Calculated properties

formula & system & functional & remark & mean Bader charge on Ca atoms [e] & mean Bader charge on Hf atoms [e] & mean Bader charge on O atoms [e] \\
\hline
tetragonal (P42/nmc) HfO2 with Ca on 3.12% of the cation sites and compensating vacancies on 1.56% of the O sites & clamped to the polar phase's (111) plane at -1% biaxial strain, in its own lowest orientation, one quasi-random Hf31CaO63 cell & r²SCAN+rVV10 & the tetragonal cell is distorted, and is tetragonal only on average & 1.59 & 2.73 & -1.37 \\